Computed values

Ga-doped tetragonal (P42/nmc) ZrO2 with Ga on 12.5% of cation sites and compensating vacancies on 3.12% of O sites, in-plane lattice fixed to the polar phase's (001) plane at 0% biaxial strain, most stable orientation of this phase, one Zr28Ga4O62 special quasirandom structure / r²SCAN+rVV10 (remark: not checked against measurements; the tetragonal cell is distorted, and is tetragonal only on average) / one third of the trace of the optical dielectric tensor 4.91
tetragonal (P42/nmc) HfO2 with Y on 12.5% of the cation sites and F on 6.25% of the anion sites, stress-free, one quasi-random Hf28Y4O60F4 cell / DFT (LDA) (remark: not checked against measurements; the tetragonal cell is distorted, and is tetragonal only on average) / one third of the trace of the optical dielectric tensor 4.93
m-HfO2 (space group P21/c) with substitutional La at 6.25% and Sc at 6.25% of cation sites plus charge-compensating vacancies at 3.12% of O sites, stress-free, Hf28La2Sc2O62 SQS supercell, one configuration / DFT (LDA) (remark: not checked against measurements) / one third of the trace of the optical dielectric tensor 4.92
Mn-doped tetragonal (P42/nmc) Hf0.5Zr0.5O2 with Mn on 9.38% of cation sites and compensating vacancies on 4.69% of O sites, stress-free, Zr15Hf14Mn3O61 SQS supercell, one configuration / hybrid DFT (HSE06) (remark: not checked against measurements; the tetragonal cell is distorted, and is tetragonal only on average) / one third of the trace of the optical dielectric tensor 4.48
Mg-doped tetragonal (P42/nmc) Hf0.5Zr0.5O2 with Mg on 6.25% of cation sites and compensating vacancies on 3.12% of O sites, in-plane lattice fixed to the polar phase's (111) plane at 0% biaxial strain, most stable orientation of this phase, one Hf15Zr15Mg2O62 special quasirandom structure / r²SCAN+rVV10 (remark: not checked against measurements; the tetragonal cell is distorted, and is tetragonal only on average) / one third of the trace of the optical dielectric tensor 4.78
monoclinic (P21/c) ZrO2 with La on 3.12% of the cation sites, Ga on 3.12% of the cation sites and compensating vacancies on 1.56% of the O sites, stress-free, one quasi-random Zr30LaGaO63 cell / DFT (LDA) (remark: not checked against measurements) / one third of the trace of the optical dielectric tensor 5.26
Gd-doped tetragonal (P42/nmc) Hf0.25Zr0.75O2 with Gd on 12.5% of cation sites and compensating vacancies on 3.12% of O sites, stress-free, Zr21Hf7Gd4O62 SQS supercell, one configuration / r²SCAN+rVV10 (remark: not checked against measurements; the tetragonal cell is distorted, and is tetragonal only on average) / one third of the trace of the optical dielectric tensor 4.89
(Al, Nb) co-doped monoclinic ZrO2 (P21/c) with 12.5% Al and 12.5% Nb on the cation sites, stress-free, Zr24Al4Nb4O64 SQS supercell, one configuration / DFT (r2SCAN) (remark: not checked against measurements) / one third of the trace of the optical dielectric tensor 4.86
tetragonal polymorph of Hf0.5Zr0.5O2 (P42/nmc) with titanium replacing 12.5% of the host cations, stress-free, Hf14Zr14Ti4O64 SQS supercell, one configuration / DFT (LDA) (remark: not checked against measurements; the tetragonal cell is distorted, and is tetragonal only on average) / one third of the trace of the optical dielectric tensor 5.56
tetragonal polymorph of Hf0.5Zr0.5O2 (P42/nmc) with 12.5% of its cation sites taken by Gd and 12.5% by Nb, stress-free, Hf12Zr12Gd4Nb4O64 SQS supercell, one configuration / DFT (LDA) (remark: not checked against measurements) / one third of the trace of the optical dielectric tensor 5.46
tetragonal (P42/nmc) HfO2 with Al on 6.25% of the cation sites and compensating vacancies on 1.56% of the O sites, clamped to the polar phase's (001) plane at +3% biaxial strain, in its own lowest orientation, one quasi-random Hf30Al2O63 cell / r²SCAN+rVV10 (remark: not checked against measurements; the tetragonal cell is distorted, and is tetragonal only on average) / one third of the trace of the optical dielectric tensor 4.51
monoclinic (P21/c) HfO2 with V on 12.5% of the cation sites and compensating vacancies on 3.12% of the cation sites, stress-free, one quasi-random Hf27V4O64 cell / DFT (LDA) (remark: not checked against measurements) / one third of the trace of the optical dielectric tensor 5.36
(Y, P) co-doped monoclinic HfO2 (P21/c) with 9.38% Y and 9.38% P on the cation sites, stress-free, Hf26Y3P3O64 SQS supercell, one configuration / DFT (LDA) (remark: not checked against measurements) / one third of the trace of the optical dielectric tensor 4.68
HfO2 with the monoclinic P21/c structure and 12.5% cationic substitution by Ce, stress-free, Hf28Ce4O64 SQS supercell, one configuration / r²SCAN+rVV10 (remark: not checked against measurements) / one third of the trace of the optical dielectric tensor 4.84
tetragonal (P42/nmc) HfO2 with Sc on 12.5% of the cation sites and Ta on 12.5% of the cation sites, stress-free, one quasi-random Hf24Sc4Ta4O64 cell / DFT (PBEsol) (remark: not checked against measurements; the tetragonal cell is distorted, and is tetragonal only on average) / one third of the trace of the optical dielectric tensor 5.23
tetragonal polymorph of Hf0.5Zr0.5O2 (P42/nmc) with titanium replacing 12.5% of the host cations, in-plane lattice fixed to the polar phase's (001) plane at +2% biaxial strain, most stable orientation of this phase, one Hf14Zr14Ti4O64 special quasirandom structure / r²SCAN+rVV10 (remark: not checked against measurements; the tetragonal cell is distorted, and is tetragonal only on average) / one third of the trace of the optical dielectric tensor 4.98
m-Hf0.5Zr0.5O2 (space group P21/c) with substitutional Al at 3.12% and Ga at 3.12% of cation sites plus charge-compensating vacancies at 1.56% of O sites, stress-free, Hf15Zr15AlGaO63 SQS supercell, one configuration / r²SCAN+rVV10 (remark: not checked against measurements) / one third of the trace of the optical dielectric tensor 4.64
tetragonal (P42/nmc) ZrO2 with Al on 12.5% of the cation sites and compensating vacancies on 3.12% of the O sites, with the dopants filling adjacent cation planes in turn, normal to the polar phase's a axis, stress-free, Zr28Al4O62 cell / DFT (PBEsol) (remark: not checked against measurements) / one third of the trace of the optical dielectric tensor 5.23
(Sr, Ta) co-doped monoclinic ZrO2 (P21/c) with 3.12% Sr and 6.25% Ta on the cation sites, stress-free, Zr29Ta2SrO64 SQS supercell, one configuration / r²SCAN+rVV10 (remark: not checked against measurements) / one third of the trace of the optical dielectric tensor 4.91
monoclinic (P21/c) ZrO2 with Y on 12.5% of the cation sites and Nb on 12.5% of the cation sites, stress-free, one quasi-random Zr24Y4Nb4O64 cell / DFT (r2SCAN) (remark: not checked against measurements) / one third of the trace of the optical dielectric tensor 4.92
tetragonal (P42/nmc) ZrO2 with Si on 12.5% of the cation sites, with the dopants filling adjacent cation planes in turn, normal to the polar phase's a axis, stress-free, Zr28Si4O64 cell / DFT (r2SCAN) (remark: not checked against measurements; the tetragonal cell is distorted, and is tetragonal only on average) / one third of the trace of the optical dielectric tensor 4.82
Gd-doped tetragonal (P42/nmc) HfO2 with Gd on 12.5% of cation sites and compensating vacancies on 3.12% of O sites, in-plane lattice fixed to the polar phase's (001) plane at +2% biaxial strain, most stable orientation of this phase, one Hf28Gd4O62 special quasirandom structure / DFT (LDA) (remark: not checked against measurements; the tetragonal cell is distorted, and is tetragonal only on average) / one third of the trace of the optical dielectric tensor 4.94
polar orthorhombic (Pca21) Hf0.5Zr0.5O2 with La on 6.25% of the cation sites and Ta on 6.25% of the cation sites, stress-free, Hf14Zr14La2Ta2O64 SQS supercell, one configuration / DFT (PBEsol) (remark: not checked against measurements) / one third of the trace of the optical dielectric tensor 5.37
polar orthorhombic (Pca21) Hf0.5Zr0.5O2 with Y on 12.5% of the cation sites and W on 6.25% of the cation sites, stress-free, Hf13Zr13Y4W2O64 SQS supercell, one configuration / DFT (PBEsol) (remark: not checked against measurements) / one third of the trace of the optical dielectric tensor 5.35